Computed values

Compound & Space group & Case & Functional & Result \\
\hline
ordered AlSe$_{0.75}$S$_{0.25}$ & P3m1, no. 156 & - & PET-OMAD-S+D3(BJ) (machine-learned potential) & lowest q = 0 optical phonon frequency ν$_{opt}$ (minus sign if imaginary) 20.96 1/cm \\
GeSiS2Se2 & C2 & C2 order with 50% unlike pairs & DFT (r2SCAN) & density 3.521 g/cm^3; average nearest-neighbor distance 2.201 Å; a 8.191 Å; unit-cell edge length b 9.088 Å; c 8.181 Å; lattice parameter β (conventional cell) 90.00 deg \\